With HSE06, we obtain for KNaNbOF5 (P4/nmm) a calculated smallest direct band-gap energy Eg,dir of 6.50 eV and a calculated Eg^SOC of 6.50 eV.

Calculations on PuMnCa2O6 (R-3) with HSE06 yield a calculated smallest direct band-gap energy Eg,dir of 2.37 eV.

Calculations on Cu2Ce2O2TeSe (P4mm) with HSE06 yield a calculated smallest direct band-gap energy Eg,dir of 2.23 eV.

With HSE06, we obtain for C19H24N4O3 (P1) a calculated smallest direct band-gap energy Eg,dir of 4.10 eV and a calculated Eg^SOC of 3.97 eV.